## AgO4Ru (C2/c), neutral interstitial He atom, 24-atom cell, μi = μi(pure element)
TM results
remark: doubtful: it includes the strain energy of another functional's geometry
energy of formation: 0.74 eV

## Pt2ScZn (I4/mmm), neutral Sc-site vacancy, 32-atom cell, μi = μi(pure element)
HSE06 hybrid DFT results
remark: doubtful: it includes the strain energy of another functional's geometry
energy of formation: 3.71 eV

## HgIr2O6 (P-31m), neutral O-site vacancy, 27-atom cell, μi = μi(pure element)
DFT (PBEsol) results
remark: doubtful
energy of formation: 2.17 eV

## HfN3Ti2 (P-1), neutral antisite Hf on the Ti sublattice (site 2 of 2), 24-atom cell, μi = μi(pure element)
BEEF-vdW results
remark: doubtful: it includes the strain energy of another functional's geometry
energy of formation: 0.18 eV

## Pt2SrZr2 (I4/mmm), neutral Sr-site vacancy, 25-atom cell, μi = μi(pure element)
OFR2 results
remark: doubtful: it includes the strain energy of another functional's geometry
energy of formation: 2.59 eV

## NbS6Sn2 (R-3), neutral interstitial Li atom, 36-atom cell, μi = μi(pure element)
vdW-DF results
remark: doubtful: it includes the strain energy of another functional's geometry
energy of formation: -2.36 eV

## ordered Mg0.5Zn1.5LaAl2 (P-4m2), neutral Al-site vacancy (site 3 of 3), 30-atom cell, μi = μi(pure element)
N12 results
remark: doubtful: it includes the strain energy of another functional's geometry
energy of formation: 1.23 eV

## O6PbSnTi2 (Amm2), neutral native Sn interstitial, 30-atom cell, μi = μi(pure element)
DFT (PBEsol) results
energy of formation: 5.10 eV

## Mg2Cd3S3Te2 (Cm), neutral Te vacancy (next to 1 Cd and 3 Mg), 30-atom cell, from the pure elements
r2SCAN+SOC results
remark: doubtful: it includes the strain energy of another functional's geometry
energy of formation: 3.30 eV

## AuGaSe2 (Cc), neutral Ga-site vacancy, 32-atom cell, μi = μi(pure element)
r2SCAN meta-GGA results
remark: doubtful: it includes the strain energy of another functional's geometry
energy of formation: 3.51 eV

## Rb2KYF6 (P21/c), neutral F vacancy (site 2 of 3), 40-atom cell, from the pure elements
r2SCAN meta-GGA results
energy of formation: 6.68 eV

## Zn3Ga3Al (R-3), neutral Al vacancy, 28-atom cell, from the pure elements
optPBE-vdW results
remark: doubtful: it includes the strain energy of another functional's geometry
energy of formation: -0.04 eV